First-principles data

| Crystal | Symmetry | System | Functional | Remark | Result | experiment |
|---|---|---|---|---|---|---|
| trigonal ordered Ta₀.₅Nb₀.₅NBr | P3m1 | - | PBE+D3(BJ) | - | density of states within about 0.4 eV of the Fermi level 0.447 states/eV per atom; energy of mixing from NbNBr and TaNBr in the P3m1 structure -20.47 meV/atom | - |
| CoAl3 | Pm-3m | - | GGA-PBEsol | - | density of states within about 0.4 eV of the Fermi level 0.398 states/eV per atom | - |
| FeRu3 | P63/mmc | (0001) surface, 4.2 Å film | GGA-PBEsol | doubtful | density of states within about 0.2 eV of the Fermi level 1.547 states/eV per atom | - |
| orthorhombic MnCoNi₂ | Pmmm | (110) face, slab thickness = 4.1 Å | GGA-PBEsol | not the ground state | computed band gap 0.00 eV | - |
| HfTaC2 | P4/mmm | (110) surface, 6.8 Å film | GGA-PBE | - | density of states within about 0.2 eV of the Fermi level 0.267 states/eV per atom | - |
| rhombohedral Sr₂CaGa₃Ge₃H₃ | R3 | - | revPBE+D3(BJ) | - | formation energy -0.52 eV/atom | - |
| monoclinic Tl₃AlGa₂Se₅Te | Cm | - | revPBE+D3(BJ) | doubtful: it includes the strain energy of another functional's geometry | formation energy -0.32 eV/atom | - |
| cubic ordered InAs₀.₂₅P₀.₇₅ | P4̄3m | Ge_P defect, substituted fraction x = 1/12 | GGA-PBEsol | doubtful: it includes the strain energy of another functional's geometry | substitution energy 1.24 eV | - |
| PtS2 | P-3m1 | sheet, 2 layers | HSE | - | ionization potential 6.08 eV | - |
| orthorhombic CoBr₂Cl | Cmcm | - | LDA | doubtful: it includes the strain energy of another functional's geometry | formation energy -0.72 eV/atom | - |
| rhombohedral Cs₈BaPbBr₁₂ | R3̄ | - | PET-OMat-S (machine-learned potential) | - | shear modulus (Hill average) 4.73 GPa; Young's modulus (Hill average) 12.15 GPa; highest zone-centre vibration of the computed cell 121.0 cm⁻¹; Poisson's ratio (Hill average) 0.283; longitudinal speed of sound in a polycrystal 2.027 km/s; transverse speed of sound in a polycrystal 1.115 km/s | - |
| monoclinic ordered MgGe₀.₅Si₀.₅N₂ | Pc | Ge_Mg⁰ defect (site 2 of 2), 32-atom cell, chemical potentials of the pure elements | LAK | doubtful: it includes the strain energy of another functional's geometry | formation energy 5.04 eV | - |
| WC-type NbN | P6̄m2 | V_N⁰ defect, supercell of 36 atoms, under niobium-rich conditions | r²SCAN | - | formation energy 2.09 eV | - |
| CdCl₂ | - | V_Cd⁰ defect in a sheet, 36 atoms/cell | GGA-PBE | - | net spin moment of the cell 2 μB; largest spin moment on one atom 0.184 μB | - |
| orthorhombic NiGe | Pnma | (100) face, slab thickness = 5.4 Å | GGA-PBE | - | work function 4.45 eV | - |
| CdZn2S3 | I-4m2 | neutral O interstitial, 30-atom cell | HSE | - | computed widest gap near the Fermi level 2.690 eV; computed gap between filled and empty levels 2.690 eV | - |
| fcc Cu | - | (110) face, slab thickness = 6.3 Å | PET-MAD-S 1.6 (machine-learned potential) | - | surface energy 1.87 J/m2 | Cu (Fm-3m): mean surface energy = 1.65 J/m² (solid-vapour) |
| w-BN | - | - | PBE0@PBE | - | computed widest gap near the Fermi level 7.263 eV; computed gap between filled and empty levels 7.263 eV | BN (phase not stated): band gap = 6.4 eV (300 K, indirect) |
| triclinic ordered LaB₂O₄Br₀.₅Cl₀.₅ | P1 | - | GGA-PBEsol | doubtful | hole mass (harmonic mean over directions) 2.183 m_e | - |
| monoclinic TiSn₃S₄Te₂Se₂ | Cm | - | LDA | - | volume 25.0 Å³/atom | - |
| rhombohedral ordered CdSe₀.₂Te₀.₈ | R3m | (010) face, slab thickness = 9.1 Å | LDA | - | ionization potential 5.52 eV | - |
| HfSSe | C2/m | sheet, 1 layer | r2SCAN+D3(BJ) | - | mean distance to the nearest neighbour 2.579 Å; height between the outermost atoms 3.194 Å; lattice constant a 3.689 Å; lattice constant b 6.380 Å | - |
| MoRu | P-6m2 | (11-20) surface, 8.2 Å film | GGA-PBEsol | - | work function 4.25 eV | - |
| monoclinic FeTaSe₄ | Cm | - | r2SCAN+rVV10 | - | computed band gap 0.00 eV | - |